Simulation summary

gas-phase dissociative electron attachment e⁻ + FeCp2 → FeCp + Cp⁻ by B2GP-PLYP-D3(BJ)//ωB97X-D3(BJ) (remark: not checked against measurements; a ground state's spin is unsure) → thermochemical reaction threshold ΔE(0 K) 2.91 eV
Zn(OH)(H2O)2-OIn(OH)2(H2O) + HF2⁻ reaction in water (Zn-O cleavage, cluster model of In, Ga, Zn or Sn oxide, e.g. IGZO, ITO), extra explicit H2O: 3, etchant: 1 mol/L, path: alternative to lowest found, mechanism: metal binds incoming group first by r²SCAN-D4/SMD//B3LYP-D4 (remark: this method missed its lab check; the metal has fewer neighbors than in many solids, so may react far more easily than its film; the metal may hold too few waters; ωB97M-V's barriers on metals are below measured ones; forms with a further bridge, which can be much lower, were left out) → activation free energy at 25 °C (largest rise from the reactants or any earlier minimum) 47.3 kJ/mol
amorphous In-Ga-Zn oxide (In:Ga:Zn = 5:1:6), O atom (bonded to 2 In, 1 Ga and 1 Zn; 2.82 Å from the defect) at an O vacancy holding two H (charge 0; as two H on metals; the missing O was bonded to 1 In and 3 Zn; nearest metals Zn at 1.9 Å, Zn at 1.9 Å, In at 2.1 Å, Zn at 2.2 Å and In at 3.6 Å) by HSE06 on r²SCAN geometries (remark: such values missed their lab check; a learned potential made the glass; the sign means little, as η is near 1) → ¹⁷O quadrupolar coupling constant C_Q 2.01 MHz
surface reaction Zn(C2H5)(ads) + RuCl4(ads) → Zn(C2H5)Cl(ads) + RuCl3(ads) on Ru(0001) by RPBE//rev-vdW-DF2 (remark: DFT didn't follow the whole path; a reactant or product has no intact minimum) → activation barrier from reactants adsorbed at infinite separation 2.44 eV
Ge wet-etch step modeled by Ge-Ge cleavage of the Ge(GeH3)(OH)2-GeH3 cluster with H3PO4 in water, associative pathway, 3 additional explicit waters, etchant concentration 1 mol/L by ωB97M-V/C-PCM//B3LYP-D4 (remark: this method missed its lab check) → relative Gibbs energy of the pre-reactive complex (25 °C, separated reactants as zero) 14.5 kJ/mol, G_rel of the Ge–O bond-forming, H-transfer transition state TS1 (25 °C, zero at separated reactants) 125.0 kJ/mol, ΔG of the first intermediate (adduct) vs. separated reactants at 25 °C 93.2 kJ/mol, G(TS2) − G(separated reactants) for the Ge–Ge bond-breaking step at 25 °C 143.9 kJ/mol, Gibbs free energy of the second intermediate (bond cleaved, new group on the central atom) relative to the separated reactants at 25 °C 128.8 kJ/mol, product-complex free energy at 25 °C, referenced to the free reactants 4.8 kJ/mol
wurtzite AlN (space group P63mc), vacancy of Al next to a vacancy of N, charge 0, atom: N with 3 Al at 1.78 to 1.80 Å, 2.1 Å from the defect by r²SCAN → N Bader charge q (ground state) -2.32 e, Δq_Bader(N) relative to the pristine bulk 0.08 e
InGaZnO4 (space group P2/m), vacancy of Zn, Ga and Zn ordered in rows, charge -1, spin 1/2, about Cs symmetry by PBEsol on HSE06 geometries (remark: this charge is never the stable one) → net unpaired spin on all gallium atoms combined -0.01 electrons, net unpaired spin on all indium atoms combined -0.01 electrons, net unpaired spin on all oxygen atoms combined 0.97 electrons, net unpaired spin on all zinc atoms combined 0.04 electrons
one Cu atom on free-standing monolayer h-BN with a single B vacancy, at the transition state for passing through by r²SCAN+rVV10 → out-of-plane distance from the centre plane of the sheet 0.50 Å, net Bader charge of Cu 1.04 e, Hirshfeld atomic spin moment, Cu 0.00 μ_B, total spin magnetic moment 0 μ_B, shortest Cu–N interatomic distance 1.72 Å, deformation energy of the sheet 0.73 eV
gas-phase dissociative electron attachment e⁻ + Bi(OtBu) → Bi + OtBu⁻ by CCSD(T)//ωB97X-D3(BJ) (remark: not checked against measurements) → thermochemical reaction threshold ΔE(0 K) 0.38 eV
PtAl (space group P213), suspended 0.55 nm diameter [100]-oriented nanowire, longitudinal transport at 300 K, one 8-atom Al4Pt4 unit per period by PBEsol + non-self-consistent spin-orbit coupling on rescaled r²SCAN geometries (remark: not checked against measurements; partly reconstructed from the ideal cut) → ballistic conductance G_b 3.50 G₀, Sharvin conductance per unit area 1.14 ×10¹⁵ S/m², ratio of ballistic conductance per cross-sectional area to that of the bulk 5.79, ratio of electrical conductivity to that of the bulk for a common constant relaxation time 8.06
La4B2CI5 (space group C2/m), r²SCAN geometry, b < c < a setting by HSE06 (remark: without dispersion, so weakly bound layers or chains may lie too far apart) → Fermi velocity averaged over the Fermi surface 6.37 ×10⁵ m/s
L10 TiGa by PBEsol + Boltzmann transport (remark: the same calculation in r2SCAN missed its lab check) → EMFP at 295 K, ∥ a (ρλ product / phonon-limited resistivity) 6.93 nm, phonon-limited electron mean free path at 295 K along the c axis, calculated as ρλ divided by the phonon-limited resistivity 4.40 nm, a-axis electron mean free path at 295 K (current-weighted average) 7.37 nm, current-weighted electron mean free path along the c axis at 295 K 6.02 nm
the reaction Ta(CH3)Cl2* → TaCl2* + CH3* on Si-terminated TaSi2(10-12) by r²SCAN+rVV10//rev-vdW-DF2 (remark: the same calculation in rev-vdW-DF2 missed its lab check; the surface itself rearranges) → forward barrier E_a,fwd, referenced to the adsorbed reactant 0.84 eV
free-standing (110) slab of monoclinic (P21/c) HfO2 with 8 cation layers, each face losing 1 O per 38 Å² and gaining 2 F for every O lost by r²SCAN+rVV10 (remark: not checked against measurements) → in-plane surface stress τ in the direction of the 5.25 Å cell vector (positive in tension) -0.69 N/m, surface stress in the in-plane direction orthogonal to the 5.25 Å edge of the surface cell (positive values tensile) 0.99 N/m, magnitude of the surface shear stress along the 5.25 Å cell edge 0.34 N/m
CaF2 (calcium fluoride) (space group Fm-3m), W at the Ca position by DD-RSH-CAM → shortest W–F separation, defect charge +1 2.08 Å, off-centre displacement of the W atom at charge +1 0.00 Å, shortest W–F separation, defect charge 0 2.28 Å, off-centre displacement of the W atom at charge 0 0.01 Å
otherwise H-covered Si(001)-(2×1) with SB steps (nonrebonded), reaction Br* + H* → HBr(g) (recombinative desorption) at two neighbouring atoms of a step's edge (Ge-Br and Ge-H), surface supercell of 4.73 nm² by transition-state theory on HSE06-D3(BJ)//r²SCAN+rVV10 (remark: r2SCAN+rVV10 missed its lab check on barriers; a spin crossing wasn't calculated; a state with two lone dangling bonds may have a lower, spin-polarized form; the products lie above the transition state; the saddle may be that of another motion) → log10 k (k in s⁻¹) at 400 °C -4.7, log10 k (k in s⁻¹) at 600 °C -0.6, log10 k (k in s⁻¹) at 800 °C 2.0, log10 k (k in s⁻¹) at 1000 °C 3.8